First-principles data

[r2SCAN+rVV10 and r2SCAN] AgScP2Se6 in P-31c: strongest IR peak position = 435 1/cm, band strength A of the most intense IR absorption = 1006 km/mol, total infrared intensity = 2291 km/mol, highest longitudinal-optic (LO) polar mode frequency = 453 1/cm
[DFT-r2SCAN] YMoN3 in Pmc21, No. 26: root-mean-square displacement of nitrogen atoms along a at 298 K = 0.082 angstrom, rms displacement u_rms of N along [010] at T = 298 K = 0.081 angstrom, √⟨u_c²⟩ of N at 298 K = 0.090 angstrom
[DFT-r2SCAN] La2TeF4 in R-3m, No. 166, at 600 K: lattice heat conductivity = 1.5 W/m·K, isotope-pure lattice thermal conductivity (LTC) = 1.5 W/m·K, lattice thermal conductivity including grain-boundary scattering (100 nm grains) = 1.3 W/m·K, thermal diffusivity of the lattice = 0.66 mm²/s, constant-volume heat capacity = 2.24 MJ/(m³ K), C_v-weighted anharmonic phonon linewidth as % of frequency = 7.7
[DFT-r2SCAN] Ag3Bi3SnS8 in R-3m, No. 166: high-frequency dielectric constant = 12.5, lattice contribution to the permittivity ε_latt = 46.1, refraction index = 3.54, n_max − n_min = 0.603, sub-gap reflectivity R = 0.313, electronic polarisability = 66.2 Å³ per formula unit
[r2SCAN+U] NiSnO3 in R-3, No. 148, at 300 K: a-axis κ_ph within one 100 nm crystallite = 6.9 W/m·K, intragrain lattice thermal conductivity along b for a grain size of 100 nm = 6.9 W/m·K, intragranular κ_lat along the c axis (grain size 100 nm) = 6.6 W/m·K
[DFT-r2SCAN] BaGe2 in Pnma, at 300 K: third-order force as a percentage of the second-order force for classical thermal displacements = 20, four-phonon percentage of the total scattering rate of heat-carrying phonons = 11, 100 × κ_C/(κ_P + κ_C) = 10
[HSE06+SOC] Sc2SeS2 in Immm, holes: Seebeck coefficient at 300 K and a carrier concentration of 1e+18 cm⁻³ = 402 uV/K, Seebeck coefficient at 300 K and a carrier concentration of 1e+19 cm⁻³ = 221 uV/K, Seebeck coefficient at 300 K and a carrier concentration of 1e+20 cm⁻³ = 126 uV/K, Seebeck coefficient at 300 K and a carrier concentration of 1e+21 cm⁻³ = 54 uV/K
[r2SCAN+SOC] CsBO2 in R-3c, No. 167, holes in the valence band (remark: The holes are so heavy that they may hop rather than move in bands, which the calculation assumes): Seebeck coefficient at 900 K and a carrier concentration of 1e+18 cm⁻³ = 791 uV/K, Seebeck coefficient at 900 K and a carrier concentration of 1e+19 cm⁻³ = 593 uV/K, Seebeck coefficient at 900 K and a carrier concentration of 1e+20 cm⁻³ = 394 uV/K, Seebeck coefficient at 900 K and a carrier concentration of 1e+21 cm⁻³ = 188 uV/K